Computed values

## tin-doped tetragonal-phase ZrO2 (P42/nmc), doping level 6.25% of cation sites, epitaxially strained to the (111) plane of the polar phase at 0% biaxial strain, in its own lowest-energy orientation, single Zr30Sn2O64 SQS
r2SCAN+rVV10 results
mean Born effective charge on Sn atoms: 4.43 e
mean Born effective charge on Zr atoms: 5.43 e
mean Born effective charge on O atoms: -2.68 e